Computed values

* structural model 3 of SiO2 on (001)-oriented Si, Si atom (bonded to 1 H at 1.49 Å, 1 O at 1.62 Å and 2 Si at 2.30 to 2.32 Å; bonded to the added H; 2.6 Å into the Si from the interface) at a regular Si-Si bond with added 2 H (charge 0; 0.6 Å into the Si from the interface) in a stack: PBEsol ΔSCF on HSE06 geometries (remark: atoms' shifts narrowly missed their lab check; one small model of the interface; atoms move off their sites; a lower structure may be missing; the frozen core made Si's shifts 12% too large in test molecules) core-level Si 2p binding-energy shift (relative to the mean line inside the Si without the defect) 0.67 eV, initial-state part of the Si 2p shift (relative to the mean line inside the Si without the defect) 0.11 eV, final-state (screening) part of the Si 2p shift (relative to the mean line inside the Si without the defect) 0.56 eV